First-principles data

r²SCAN predicts that a random alloy of Ti0.5Hf0.5CuSn (P63mc) has an alloy formation energy relative to the end members of 3.5 meV/atom, an interaction parameter Ω of 0.042 eV per shared site, a total spin moment per atom of 0.00 μB per atom, a crystallographic density D$_x$ of 9.25 g/cm³ and a V/V$_{Vegard}$ − 1 of 0.7 %.
r²SCAN gives a chemically disordered alloy of Ba$_2$YRu$_{0.25}$Ir$_{0.75}$O$_6$ (Fm$\bar{3}$m, #225) an alloy formation energy relative to the end members of 1.7 meV/atom, an interaction parameter Ω of 0.091 eV per shared site, a crystallographic density D$_x$ of 7.16 g/cm³ and a V/V$_{Vegard}$ − 1 of 0.1 %.